TlInP2 (R3m), +2% biaxial strain in the (11-20) plane; LDA; volume: 26.7 Å³ per atom